| Formula | Symmetry | Case | Method | Remark | Result | experiment |
|---|---|---|---|---|---|---|
| InS | - | sheet, on the lattice of InSe | DFT (PBEsol) | - | EA 4.94 eV | - |
| Ge9Si | R3m | - | r2SCAN meta-GGA | doubtful: it includes the strain energy of another functional's geometry | formation energy 0.01 eV per atom | - |
| NbRuCoAl | P4mm | +1% axial strain in the [001] direction | SevenNet-0 (machine-learned potential) | doubtful: it relaxed to a cell whose proportions differ from the given one's by over 8% | energy difference ΔE with respect to the unstrained lattice 0.306 meV/atom; uniaxial stress (tension positive) 0.718 GPa | - |
| Mn2AlTaO6 | Fm-3m | - | DFT (PBEsol) | not the ground state | direction-averaged hole mass mh (harmonic mean) 1.479 m0; largest local magnetic moment (spin contribution) 4.538 Bohr magnetons | - |
| HfTiS4 | P-3m1 | ε_biax = -1% in the (0001) plane | HSE06 hybrid DFT | - | calculated band gap Eg 1.00 eV | - |
| PbZn3S4 | P3m1 | - | B3LYP | - | calculated band gap Eg 1.88 eV | - |
| Pb2SSe | P4/mmm | at 1 GPa | r2SCAN meta-GGA | - | change in cell volume -1.749 % | - |
| TiNbV2N4 | P3m1 | - | DFT (PBE) | - | density of states N(E) averaged over approximately EF ± 0.2 eV 0.486 states/eV per atom | - |
| manganese metagermanate | R3c | - | DFT (PBEsol) | - | largest local magnetic moment (spin contribution) 3.966 Bohr magnetons | MnGeO3 (orthopyroxene (enstatite type), Pbca): ordered moment = 4.27 μB (for Mn, 4.2 K, first Mn sublattice, neutron diffraction) |
| InAlO3 | R3 | - | DFT (PBEsol) | - | atomic volume 11.2 A^3/atom | - |
| SrCaTi2O6 | P4/mmm | - | DFT-LDA | - | calculated minimum direct band gap 2.170 eV | - |
| Ba2CrReO6 | Fm-3m | - | DFT (PBEsol) | doubtful | density of states N(E) averaged over approximately EF ± 0.2 eV 0.264 states/eV per atom; spin polarization near the Fermi level -99.88 %; largest local magnetic moment (spin contribution) 2.236 Bohr magnetons | - |